Simulation summary

| Formula | Space group | System | Method | Remark | Result |
|---|---|---|---|---|---|
| Si–C bond-breaking reaction of Si(OH)2F-CH2SiH3 (a cluster modeling SiC or SiCO) with NH2O⁻ in water | - | associative pathway, 3 additional explicit waters, etchant concentration 1 mol/L | PBE0-D3(BJ)/SMD//B3LYP-D4 | this method missed its lab check | Gibbs energy of the product complex relative to the separated reactants (25 °C) -88.0 kJ/mol |
| elementary step SiH4* → SiH3* + H* on the Co/Si-terminated CoSi(100) surface precovered by 2.6 acac nm⁻² | - | 1.56 nm² cell, acac: acetylacetonate | harmonic transition-state theory on optB88-vdW//rev-vdW-DF2 | the same calculation in rev-vdW-DF2 missed its lab check on clean surfaces' barriers; the barrier may be too high, as the path starts above the reactants' lowest state | log10 of the forward rate constant in s⁻¹ (200 °C) 6.9; log10 of the forward rate constant in s⁻¹ (300 °C) 7.9; log10 of the forward rate constant in s⁻¹ (400 °C) 8.6; log10 of the backward rate constant in s⁻¹ (300 °C, per site at unit coverages) 13.1 |
| amorphous indium-zinc oxide (1:5 In:Zn) | - | Zn atom (bonded to 4 O; to 5 O without the defect; 3.88 Å from the defect) at interstitial H (charge -1; as a hydroxyl; nearest metals Zn at 2.3 Å, Zn at 2.3 Å, Zn at 2.6 Å, In at 2.6 Å and In at 2.6 Å) | LAK on r2SCAN geometries | such values missed their lab check; a learned potential made the glass; metals trap two of the electrons, and in HSE06 such forms are almost never as stable as charge +1 | quadrupole coupling C_Q of ⁶⁷Zn -21.1 MHz |
| W | Pm-3n | A15 structure, in tension along [100], other stresses relaxed | r2SCAN | past the first instability in r2SCAN | shortest W-W distance (among the unstrained crystal's neighbours, at the highest stress) 2.33 Å; longest W-W distance (among the unstrained crystal's neighbours, at the highest stress) 3.54 Å |
| CuAu-ordered Ga0.5Al0.5As | - | Re replacing Ga, ordered compound, μi set to the pure elements | rev-vdW-DF2 with HSE06 band edges | not checked against measurements | formation energy with Fermi level in mid gap 3.48 eV; most stable charge with Fermi level in mid gap 0.00 e |
| amorphous indium-gallium oxide (1:5 In:Ga) | - | O atom (bonded to 2 In and 1 Ga; 3.92 Å from the defect) at an O vacancy (charge +2; the missing O was bonded to 2 In and 2 Ga; nearest metals Ga at 1.7 Å, Ga at 2.2 Å, In at 2.5 Å, In at 2.9 Å and Ga at 3.1 Å) | r2SCAN | not checked against measurements; a learned potential made the glass; includes a lasting rearrangement of the glass; without the cell's charged background, about 0.2 eV higher per unit of positive charge; with the core hole its sign may differ | initial-state O 1s binding-energy shift (relative to its element's mean in the defect-free film) 0.10 eV; initial-state O 1s binding-energy shift (relative to the same atom without the defect) 0.18 eV |
| gas-phase reaction CpRh(CO)2 + CH3SH → Rh(CH3S)(CO)2 + C5H6 | - | - | PBE0-D3(BJ)//ωB97X-D3(BJ) | the same calculation in ωB97M-V missed its lab check on transition metals' reaction enthalpies | reaction enthalpy at 298 K 99.6 kJ/mol |
| gaseous GeH2(NH2)2 | - | name: diaminogermane | binary-encounter-Bethe (BEB) theory on G0W0 levels//ωB97X-D3(BJ) | not checked against measurements | electron-impact ionization rate coefficient (Maxwellian electrons, kT = 2 eV) 2.7e-16 m³/s; electron-impact ionization rate coefficient (Maxwellian electrons, kT = 3 eV) 2.2e-15 m³/s; electron-impact ionization rate coefficient (Maxwellian electrons, kT = 5 eV) 1.4e-14 m³/s; electron-impact ionization rate coefficient (Maxwellian electrons, kT = 10 eV) 7.1e-14 m³/s |
| HfO2/SiO2/(001) Si heterostructure | - | Hf atom (bonded to 6 O at 1.95 to 2.34 Å; 2.5 Å from the defect's centre; 0.6 Å into the amorphous HfO2 from the SiO2/HfO2 interface nearest the channel's upper face) at an O vacancy (charge +2; 1.6 Å into the amorphous HfO2 from the SiO2/HfO2 interface nearest the channel's upper face) in a stack | PBEsol ΔSCF on HSE06 geometries | atoms' shifts narrowly missed their lab check; one small model of the interface; includes a wider rearrangement of the stack; atoms move off their sites; the defect has rebonded away from its first site; a final state kept from drawing electrons into an empty level; the frozen core made Hf's shifts 21% too large in test molecules | core-level Hf 4f binding-energy shift (relative to the mean line inside the amorphous HfO2 without the defect) 0.09 eV; initial-state part of the Hf 4f shift (relative to the mean line inside the amorphous HfO2 without the defect) -0.12 eV; final-state (screening) part of the Hf 4f shift (relative to the mean line inside the amorphous HfO2 without the defect) 0.21 eV |
| amorphous HfO2 with 6.7 OH per nm² | - | reaction O-H* + Si2Cl6 → O-Si(SiCl3)Cl2* + HCl (first ligand exchange; SiCl3 = trichlorosilyl), 1.19 nm² cell | r2SCAN+rVV10 | this method missed its lab check on barriers; a lower path may exist; one patch of a glass that a learned potential made; other bonds change too; the saddle covers only part of the step | activation barrier (from the adsorbed state) 0.73 eV; transition-state energy (relative to the separated reactants) -1.02 eV; reverse barrier (from an intermediate) 0.19 eV; overall barrier (largest rise from any state to a later one, desorption included) 0.83 eV |
| clean Al(111) surface | - | Cl atom (in Cl2HSi; bonded to Si) of reacted SiHCl3 (split into Cl2HSi (on Al) and Cl (on Al)), 0.91 nm⁻² coverage | r2SCAN ΔSCF on r2SCAN+rVV10 geometries | its lab check passed, but had no case like this; other products may be lower | core-level Cl 2p3/2 binding energy (from the Fermi level, calibrated to one measured line) 199.32 eV |
| NH2 on fluorinated wurtzite ZnO(0001) (5.6 bridging F/nm²) | - | molecularly adsorbed at 0.92 per nm² | rev-vdW-DF2//r2SCAN+rVV10 | not checked against measurements; the gap nearly closes, so it's sensitive to the cell and method; the slab has an unscreened polarization field | adsorption energy (negative if bound) -1.29 eV |